{"formula": "clean (10-10) surface of wurtzite ZnO", "case": "surface Zn atom (bonded to 3 O, and to O of the adsorbate; level with the adsorbate-free surface's top heavy atom; one of 2 alike) beside reacted hexafluoroacetylacetone (enol) (split into C5HF6O2 (on Zn) and H (on O)), coverage = 0.75/nm2", "xc": "r²SCAN on r²SCAN+rVV10 geometries", "remark": "other products may be lower", "Bader charge on Zn in the ground state [e]": 1.31, "Q_Bader of Zn (final state, incl. core-hole charge) [e]": 1.90, "max–min spread in initial-state Zn 2p3/2 chemical shifts among like atoms [eV]": 0.30}
{"formula": "one F atom replacing one O atom in amorphous In-Ga oxide (In:Ga atomic ratio 1:1)", "case": "in place of an O atom that had two Ga neighbors at 1.84 and 1.85 Å and one In neighbor at 2.18 Å", "xc": "DD-PBE0", "remark": "a learned potential made the glass; not checked against measurements; one site in one model", "Fermi level, counted upwards from the conduction band minimum, at which the ion takes two electrons and parts into a neutral O vacancy and a distant ion (charge +1) [eV]": 0.07}
{"formula": "tetragonal O3PbTi", "case": "interstitial cobalt atom", "xc": "HSE06", "remark": "a lower state may be missing; less sure for a partly filled d or f shell; a charge may not be stable; the host's gap is unsure; this method missed its lab check", "trap level E_t − E_v (+/0) [eV]": 2.95, "trap depth E_c − E_t (+/0) [eV]": 0.17, "trap level E_t − E_v (0/-) [eV]": 3.10, "trap depth E_c − E_t (0/-) [eV]": 0.02}
{"formula": "isolated Mn atom on suspended defect-free single-layer 2H-WSe2, strained 6% biaxially in tension", "case": "adatom at its binding site", "xc": "r²SCAN+rVV10", "remark": "the spin state depends on the k-mesh", "Hirshfeld moment on Mn [μB]": 5.39, "total spin magnetic moment [μB]": 7}
{"formula": "CO2 adsorbed on bare rutile SnO2(110)", "case": "coverage 0.78 per nm², intact", "xc": "RPBE-D3//r²SCAN+rVV10", "remark": "depends on the slab's thickness", "electronic adsorption energy ΔE_ads, exothermic negative [eV]": -0.22}
{"formula": "vacancy-compensated La-doped Pca2₁ Hf0.5Zr0.5O2, La on 12.5% of cation sites and vacancies on 3.12% of O sites", "case": "(001) film, equibiaxial strain 0%, one SQS realization (Hf14Zr14La4O62), lowest unconstrained path found for polarization switching in 32 f.u.", "xc": "r²SCAN+rVV10", "remark": "not checked against measurements; the saddle is unconfirmed", "polarization reversal barrier [meV per formula unit]": 69.1}
{"formula": "Re", "sg": "P6_3/mmc, hexagonal", "case": "vacancy-trapped nitrogen, vacancies in thermal equilibrium, NH3 and H2 partial pressures of 1 bar each, neglecting compound formation", "xc": "r²SCAN", "remark": "not checked against measurements", "base-10 logarithm of the solid solubility of nitrogen at 100 °C in atoms per matrix atom": -39.8, "base-10 logarithm of the solid solubility of nitrogen at 400 °C in atoms per matrix atom": -21.2, "base-10 logarithm of the solid solubility of nitrogen at 800 °C in atoms per matrix atom": -12.4}
{"formula": "single Cu adatom on Al(111) with Sn in a quarter of its top layer", "xc": "r²SCAN+rVV10", "remark": "this method missed its lab check on metal adatoms; the added element's arrangement is assumed; one such structure, met by chance", "ΔE_ads relative to the free atom, after incorporation into or rearrangement of the surface [eV]": -4.340}